DFT results

- Sc8C3As2 (C2/m): DFT (r2SCAN) electrons per atom (filled shells, Sc 3d) 1.8, band centre from the Fermi level (filled shells, Sc 3d) -2.21 eV, electrons per atom (filled shells, C 2p) 3.5, band centre from the Fermi level (filled shells, C 2p) -2.70 eV, electrons per atom (filled shells, As 4s) 1.6, band centre from the Fermi level (filled shells, As 4s) -11.32 eV
- Ba2Cu2ThSe5 (C2/m): r2SCAN+rVV10 electron density of states mass 0.58 m_e, effective density of conduction states at 300 K 1.1e+19 per cm³, distance to the next conduction band 0.83 eV, hole mass 1.1 m_e, hole density of states mass 1.3 m_e, effective density of valence states at 300 K 3.7e+19 per cm³
- SrAu3Ge2 (C2/m): DFT (r2SCAN) unscreened plasma energy of free electrons 4.25 eV, least unscreened plasma energy over polarisations 3.28 eV, lowest plasmon 13.08 eV, plasmonic quality −ε1/ε2 at 633 nm 0.24, sunlight absorbed by an opaque piece 41 %, daylight through a 10 nm film 30 %
- LaFe2Si (R-3m): DFT (r2SCAN) mean Bader charge (La) 1.38 e, mean Bader charge (Fe) -0.39 e, mean Bader charge (Si) -0.59 e
- LaNb7O19 (P321): r2SCAN + SOC valence spin splitting 0.00 meV, conduction spin splitting 3 meV, conduction spin splitting coefficient α 0.09 eV Å
- KLa2AgS4 (Cmcm): r2SCAN+rVV10 shifted to the HSE06 gap theoretical onset above band gap 0.37 eV, onset of direct absorption at 10 per μm 3.57 eV, direct absorption at 589 nm 0.00 per μm, efficiency of an ideal solar cell 0.5 μm thick by direct absorption 7.0 %
- Ba6Sr2Au (Fm-3m): DFT (r2SCAN) bulk modulus 10 GPa
- K3InNp2S6 (C2/m): r2SCAN+rVV10 magnetisation 0.30 T
- Ba2Ni2Ge2N (C2/m): DFT (r2SCAN) formation energy -0.56 eV per atom
- Sr4Zn3Si5 (P-6m2): DFT (r2SCAN) states at the Fermi level 0.30 per eV per atom
- RbNaF2 (P4/nmm): DFT (r2SCAN) distance to the next valence band 0.00 eV
- K4CdNp3O12 (Im-3m): r2SCAN+U energy above hull 0.0 meV/atom, density 6.33 g/cm³
- Y4RuIr3 (P4/mmm): DFT (r2SCAN) plasma frequency 4.57 eV, rms Fermi velocity 6.57 ×10⁵ m/s, resistivity times mean free path 17.1 ×10⁻¹⁶ Ω m², lowest plasma frequency 4.50 eV, highest plasma frequency 4.72 eV, resistivity times mean free path along best axis 16.3 ×10⁻¹⁶ Ω m²
- Mg2PdAg (P4/mmm): DFT (r2SCAN) volume 16.9 Å³ per atom
- Nb2Se (P4/nmm): r2SCAN+rVV10 absorption of a small sphere in water (400 to 700 nm) 14 μm²/μm³, absorption of a small sphere in water (700 to 1350 nm) 4.3 μm²/μm³
- AuGeSb (C2): r2SCAN+rVV10 interband ε2 (3 eV) 21, interband ε2 (5 eV) 8.2